Q: What does r2SCAN+rVV10 give for ordered K0.5Na0.5Br [R-3m]?
A: The energy separation between the two highest valence bands is 0.00 eV.

Q: What does r²SCAN give for YNiGa3 [Pnma]?
A: The average atomic basin volume of yttrium from Bader analysis is 16.2 Å³, the average atomic basin volume of nickel from Bader analysis is 14.6 Å³ and the average atomic basin volume of gallium from Bader analysis is 18.2 Å³.